Q: What does harmonic transition-state theory on r²SCAN+rVV10//rev-vdW-DF2 give for the reaction Ru(dmbd)(CO)3* → Ru(CO)3* + dmbd* on Ru(10-15) precovered with 5.9 O per nm² (1.69 nm² cell, dmbd: 2,3-dimethylbutadiene) (remark: the same calculation in rev-vdW-DF2 missed its lab check on clean surfaces' barriers; the layer rearranges into a higher form than its reference, and a lower one may exist; the search may have missed a lower arrangement of the layer; a lower path, on which other bonds change too, may exist; DFT didn't follow the whole path; may be too fast, as any rise to the separated fragments isn't counted)?
A: The lg(k_fwd/s⁻¹) at 200 °C is 0.8, the lg(k_fwd/s⁻¹) at 300 °C is 3.3, the lg(k_fwd/s⁻¹) at 400 °C is 5.0 and the decadic logarithm of the reactive sticking coefficient at 300 °C in the absence of blocking by the layer is 0.0.

Q: What does r²SCAN+rVV10 give for an Al atom (bonded to 3 H and N, and to 3 Cu of the surface) of intact adsorbed AlH3(NEtMe2) on bare Cu(111) (coverage 1.14 per nm²) (remark: at best metastable, as a reacted form is lower)?
A: The length of the shortest aluminum–hydrogen bond is 1.59 Å, the longest Al-H bond distance is 1.78 Å, the internuclear distance of the aluminum-nitrogen bond is 2.07 Å, the shortest adsorbate–surface Al–Cu distance is 2.46 Å, the longest adsorbate–surface Al–Cu bond is 2.76 Å and the height h above the top non-H atom of the adsorbate-free slab is 2.1 Å.

Task: estimate the ωB97M-V//r²SCAN+rVV10 result for the ligand transfer F* + AlCl(CH3)2 → CH3* + AlFCl(CH3), which hands CH3 to a top In atom (originally bonded to 6 F; already with 1 CH3 in place of as many F) on (01-12) surface of InF3 (surface unit cell of 1.17 nm²) (remark: r2SCAN+rVV10 missed its lab check on barriers; a higher saddle may lie on the way; a lower path may exist; other bonds change too; the barrier may be largely the molecule's release from another site).
Answer: energy barrier of the back reaction from the adsorbed products 2.10 eV and overall barrier height with desorption, max(Ej − Ei) for state j after state i 2.33 eV

Task: estimate the GGA-PBEsol result for the band of the Ga-O stretch of O bonded to Al and Ga (mixed with the Al-O stretch of O bonded to Al and Ga; one mode per cell) at the reacting site after the step AlMe2* → AlMe* + Me* (earlier: AlMe3 monomer dissociates at its bond to Me) on clean amorphous InGaZnO4 surface (1.2 nm² supercell) (remark: such values missed their lab check in r2SCAN+rVV10; one small patch, and a learned potential made the glass; the product may have lower forms).
Answer: ω_harm 515 1/cm

Task: estimate the r²SCAN result for the point defect Br_P in cubic Al3GaP4 in P-43m (ordered alloy) (remark: this charge state isn't settled).
Answer: dNN(Br–Al) at q = +2 2.65 Å, off-center distance of the Br dopant, charge state +2 0.05 Å, dNN(Br–Al) at q = +1 2.57 Å, off-center distance of the Br dopant, charge state +1 0.36 Å, dNN(Br–Al) at q = 0 2.56 Å and off-center distance of the Br dopant, charge state 0 0.06 Å

Q: What does rev-vdW-DF2 give for an isolated hafnium adatom on TiN(111) with NH groups filling all nitrogen sites of the next growth layer (remark: the same calculation in r2SCAN+rVV10 missed its lab check on barriers; the adatom is metastable, as it's lower once it enters or rearranges the surface; it has partly or wholly broken a bond of the surface; an idealized termination)?
A: The adatom migration barrier for hopping in the most favourable direction is 1.493 eV.

Q: What does r²SCAN on HSE06 geometries give for Ti on In's site next to interstitial O in bixbyite In2O3 in Ia-3 (charge +2, spin 1/2, on the In site with 6 O at a mean 2.19 Å, about C1 symmetry, nucleus: O with 1 O at 1.31 Å, 1 Ti at 2.13 Å and 1 In at 2.27 Å, part of the defect and with the most spin)?
A: The atomic spin population (Voronoi partitioning) is 0.495 electrons.

Task: estimate the harmonic transition-state theory on r²SCAN+rVV10//rev-vdW-DF2 result for the reaction AlCpI2* → AlCpI* + I* on Al-terminated NiAl(100) (remark: the same calculation in rev-vdW-DF2 missed its lab check on barriers; an adsorbate's ring lies on the surface, and has nearly left its metal).
Answer: lg(k_fwd/s⁻¹) at 200 °C 11.2, lg(k_fwd/s⁻¹) at 300 °C 11.4, lg(k_fwd/s⁻¹) at 400 °C 11.6 and common logarithm of the rate constant of the back reaction in s⁻¹ per site, at 300 °C and unit coverages 6.7